First-principles data

r2SCAN predicts that an O vacancy near the interface of SiO2 on the polar faces of GaN (2.5 Å into the amorphous SiO2 from interface 1, the Ga face, (0001), of GaN against SiO2) (remark: one site in one model; shallow levels aren't counted; the defect moves or rebonds away from this site) has a thermodynamically stable charge state for E_F at the GaN valence band maximum of 2 e and an equilibrium charge state with E_F at the conduction band edge of GaN of 0.00 e.
HSE06 predicts that Zn on Ga's site near the interface of Al2O3 on GaN(0001) (3.4 Å into the GaN from interface 1, the Ga face, (0001), of GaN against Al2O3) (remark: one site in one model; shallow levels aren't counted) has a thermodynamically stable charge state for E_F at the GaN valence band maximum of 0.00 e and an equilibrium charge state with E_F at the conduction band edge of GaN of -1 e.